Calculated properties

compound  space group  system  functional  off-diagonal share of the lattice thermal conductivity at room temperature in an MLIP-based BTE calculation [%]  4-phonon scattering normalised by total scattering for heat-transporting modes at room temperature (phonon Boltzmann equation, MLFF) [%]  MFP below which phonons contribute 50% of κ_lat at room temperature (ML potential, BTE) [nm]  lattice thermal conductivity κa at room temperature (Boltzmann transport, ML potential) [W m⁻¹ K⁻¹]  κL along b at room temperature (BTE, MLIP) [W m⁻¹ K⁻¹]  MLIP-based BTE lattice thermal conductivity along c at room temperature [W m⁻¹ K⁻¹]  expt.
BaHgS2  Pnma  temperature: 300  Boltzmann equation in PET-OMat, on a structure that the potential relaxed and DFT didn't  15.19  17.1  4.1  0.52  1.29  0.46  -
SrPbMnUO6  Pc  temperature: 300  Boltzmann equation in PET-OMat, on a structure that the potential relaxed and DFT didn't  47.52  12.7  1.2  0.96  1.07  1.06  -
NiPd4O5  Cccm  temperature: 300  Boltzmann equation in PET-MAD, on a structure that the potential relaxed and DFT didn't  0.92  9.4  121.8  49.60  40.58  54.97  -
BaCaMgWN4  P2_1/c  temperature: 300  Boltzmann equation in PET-OMat, on a structure that the potential relaxed and DFT didn't  19.55  15.6  10.8  1.33  2.40  1.87  -
Mg2SnAs2Se  I-4m2  temperature: 300  Boltzmann equation in PET-MAD, on a structure that the potential relaxed and DFT didn't  0.47  11.2  104.4  17.88  17.88  9.38  -
chalcopyrite ZnGeN2  -  temperature: 300, grain: 20  Boltzmann equation in PET-MAD, on a structure that the potential relaxed and DFT didn't  0.56  3.6  300.5  62.45  62.45  67.31  -
SiO2  C2/c  temperature: 300  Boltzmann equation in PET-MAD, on a structure that the potential relaxed and DFT didn't  15.00  10.0  36.7  5.18  4.67  7.34  SiO2 (quartz, P3121): thermal conductivity 7.25 W/(m K) (in the basal plane, 273 K), thermal conductivity 10 W/(m K) (single crystal, along c, 300 K)
CeHf7O16  P2  temperature: 300  Boltzmann equation in PET-OMat, on a structure that the potential relaxed and DFT didn't  10.72  4.5  34.8  5.24  5.75  5.09  -
TiGe2O6  P4_2/mnm  temperature: 300  Boltzmann equation in PET-MAD, on a structure that the potential relaxed and DFT didn't  3.75  3.7  49.7  17.81  17.81  23.85  -
Na2NiO2  Pnnm  temperature: 300  Boltzmann equation in PET-MAD, on a structure that the potential relaxed and DFT didn't  6.60  18.5  5.7  2.44  2.87  12.27  -
Rb2V2WTeO12  C2  temperature: 300  Boltzmann equation in PET-MAD, on a structure that the potential relaxed and DFT didn't  31.08  7.0  2.3  1.62  1.10  1.88  -
Cs3CuSiTe4  P212121  temperature: 300  Boltzmann equation in PET-MAD, on a structure that the potential relaxed and DFT didn't  45.77  12.6  8.7  0.23  0.25  0.27  -
V2O5  Pnma  temperature: 300  Boltzmann equation in PET-MAD, on a structure that the potential relaxed and DFT didn't  9.00  14.0  8.8  2.53  8.05  1.06  V2O5 (Pmmn): thermal conductivity 4.4 W/(m K) (298 K)
ScBr2F  Immm  temperature: 300  Boltzmann equation in PET-MAD, on a structure that the potential relaxed and DFT didn't  2.00  17.0  17.3  9.65  8.29  0.29  -
ordered MgSe0.5S0.5  P3m1  temperature: 300  Boltzmann equation in PET-MAD, on a structure that the potential relaxed and DFT didn't  0.29  11.5  70.4  21.18  21.18  15.33  -
CuAlSi4As4  I-4  temperature: 300  Boltzmann equation in PET-MAD, on a structure that the potential relaxed and DFT didn't  0.51  8.9  357.0  19.63  19.63  18.45  -
K10Zn4Ge4S17  F222  temperature: 300  Boltzmann equation in PET-MAD, on a structure that the potential relaxed and DFT didn't  77.40  9.2  6.9  0.35  0.33  0.36  -
Mg2AlTaO6  R3  temperature: 300  Boltzmann equation in PET-MAD, on a structure that the potential relaxed and DFT didn't  5.60  3.3  51.0  8.08  8.08  5.46  -
CaSn4Te5  I4/m  temperature: 300  Boltzmann equation in PET-MAD, on a structure that the potential relaxed and DFT didn't  27.80  32.1  3.8  1.24  1.24  1.91  -
Fr2Si4O9  P-1  temperature: 300  Boltzmann equation in PET-MAD, on a structure that the potential relaxed and DFT didn't  45.54  15.9  1.2  0.93  0.98  0.40  -
LiCuGaAlO4  P3m1  temperature: 300  Boltzmann equation in PET-MAD, on a structure that the potential relaxed and DFT didn't  3.55  7.8  19.6  13.33  13.33  4.69  -
AgCd2GaSe4  I-42m  temperature: 300  Boltzmann equation in PET-MAD, on a structure that the potential relaxed and DFT didn't  6.56  30.2  51.2  1.55  1.55  1.66  -
In6WO12  R-3  temperature: 300  Boltzmann equation in PET-MAD, on a structure that the potential relaxed and DFT didn't  22.02  4.5  17.4  2.53  2.53  3.91  -
Fe2Rh2As2O9  Pbam  temperature: 300  Boltzmann equation in PET-OMat, on a structure that the potential relaxed and DFT didn't  7.00  9.0  43.4  5.07  5.60  8.01  -
LiNiO2  C2/m  temperature: 300  Boltzmann equation in PET-OMat, on a structure that the potential relaxed and DFT didn't  3.22  13.8  8.5  9.79  16.12  4.81  -
YAgTe2  P3m1  temperature: 300  Boltzmann equation in PET-MAD, on a structure that the potential relaxed and DFT didn't  10.56  14.9  20.1  1.23  1.23  0.65  -
Lu2HfGe2B2O12  R-3  temperature: 300  Boltzmann equation in PET-MAD, on a structure that the potential relaxed and DFT didn't  5.12  4.9  38.2  8.38  8.38  4.67  -
LiCu2VS4  P222  temperature: 300  Boltzmann equation in PET-MAD, on a structure that the potential relaxed and DFT didn't  2.57  15.1  32.4  5.94  1.53  7.83  -
LaBO3  Pnma  temperature: 300  Boltzmann equation in PET-MAD, on a structure that the potential relaxed and DFT didn't  9.73  6.1  13.0  3.04  3.33  3.64  -
Na2CrO4  Fd-3m  temperature: 300  Boltzmann equation in PET-MAD, on a structure that the potential relaxed and DFT didn't  18.92  16.6  7.1  2.24  2.24  2.24  -
LiCuO2  C2/m  temperature: 300  Boltzmann equation in PET-MAD, on a structure that the potential relaxed and DFT didn't  2.51  15.3  12.6  4.42  29.84  5.11  -
Sr2TiGeO6  Fm-3m  temperature: 300, grain: 20  Boltzmann equation in PET-MAD, on a structure that the potential relaxed and DFT didn't  8.36  12.0  8.7  10.18  10.18  10.18  -